Compound, Space group, System, Functional, Remark, Formation energy from the elements [eV/atom]
HfZr4N5, I4/m, -, DFT (PBEsol), -, -1.97
spinel zinc indate, Fd-3m, -, revPBE+D3, doubtful: it includes the strain energy of another functional's geometry, -1.54
Ba2SrHf2TiO9, Cmmm, -, DFT (r2SCAN), -, -3.64
ordered MoS1.5Te0.5, Cm, "freestanding sheet, 1 layer", PET-OMat-S+D3(BJ) (machine-learned potential), -, -0.73